We ran RPBE//rev-vdW-DF2 on the reaction Ru(cymene)(chd)* → Ru(cyclo[CH2CHCHCHCHCH])(cymene)* + H* on Ru(0001) precovered with 3.8 NH per nm² (1.59 nm² cell, chd: 1,3-cyclohexadiene, cymene: p-cymene) (remark: it binds differently on the clean surface) and found that its ΔE_a,app (covered − clean), with gas-phase reference states is 0.98 eV.
When an O atom (bonded to 3 In; 2.60 Å from the defect) at interstitial H (charge -1; as H on metal; nearest metals In at 1.9 Å, In at 2.0 Å, In at 2.9 Å, In at 3.0 Å and In at 3.2 Å) in amorphous In2O3 is calculated with r2SCAN (remark: such values missed their lab check; a learned potential made the glass; usually not the lowest form at this charge), the ¹⁷O quadrupole coupling C_Q (eQV_zz/h) is 5.41 MHz and the asymmetry η_Q of the quadrupole coupling tensor is 0.81.
When an isolated pair of neutral Cu and Mo atoms (lowest electronic state found, relative to the separate atoms) is calculated with scalar-relativistic Hartree-Fock (remark: not checked against measurements), the two-body interaction energy at 0.7 Å separation is 559.8 eV, the two-body interaction energy at 0.8 Å separation is 321.2 eV, the two-body interaction energy at 0.9 Å separation is 194.0 eV, the two-body interaction energy at 1 Å separation is 121.5 eV, the two-body interaction energy at 1.1 Å separation is 77.85 eV and the two-body interaction energy at 1.2 Å separation is 51.00 eV.
When MgCp2 adsorbed on bare NiSi(010), in the setting Pnma, whose b is the shortest axis (molecularly adsorbed at 0.89 per nm²) is calculated with r²SCAN+rVV10 (remark: partly dissociated, with a bond stretched by over 18%; the thin slab distorts; the surface is metastable, as it has a lower form; at best metastable, as a reacted form is lower in r2SCAN+rVV10), the length of the shortest adsorbate-to-surface Mg-Si bond is 2.88 Å, the length of the shortest adsorbate-to-surface Mg-Ni bond is 2.65 Å, the length of the shortest adsorbate-to-surface C-Ni bond is 2.20 Å, the length of the shortest adsorbate-to-surface C-Si bond is 2.00 Å, the largest Mg-C bond length change, adsorbed minus free molecule is 2.017 Å and the maximum adsorption-induced C–C bond length change is 0.073 Å.